Simulation summary

When RhPS (P213) is calculated with r2SCAN, the C11 is 386 GPa, the C12 is 67.7 GPa and the C44 is 93.5 GPa.

We ran r²SCAN+rVV10 on rhombohedral GaTe (gallium monotelluride) (R3m) (at 300 K) and found that its median mean free path of heat carriers is 100 nm, its median group speed of heat-conducting phonon modes is 1.8 km/s and its median phonon scattering time for heat-carrying modes is 48 ps.

When hexagonal ClHILa (P6₃mc) is calculated with r²SCAN+rVV10 (remark: without LO-TO splitting), the highest optical phonon frequency at Γ is 983 cm⁻¹.

We ran HSE06 on orthorhombic ClK₃O (Pnma) and found that its ε_∞ is 2.45, its refractive index (RI) is 1.56, its n_max − n_min is 0.002, its below-bandgap Fresnel reflectance is 0.049 and its electronic polarizability α_e is 10.2 Å³ per formula unit.